Simulation summary

According to ωB97M-V//ωB97X-D3(BJ), the gas-phase dissociation RuOCl2⁺ → RuOCl⁺ + Cl (remark: not checked against measurements) has a dissociation energy at 0 K of 2.52 eV.